an optimally tuned hybrid with spin-orbit coupling run on Ba2TeF2 in I4/mmm finished: calculated band gap = 3.8 eV
DFT-r2SCAN run on KIOF4 in P1 finished: calculated band gap = 5.5 eV